{"formula": "Se segregated at the Σ5 (210)[001] symmetric tilt grain boundary in fcc Cu", "case": "one solute per 0.86 nm² of boundary area", "xc": "DFT (PBEsol)", "remark": "the same calculation in r2SCAN missed its lab check", "minimum segregation energy over all sites, relative to a substitutional site in bulk Cu (negative if bound) [eV]": -0.85}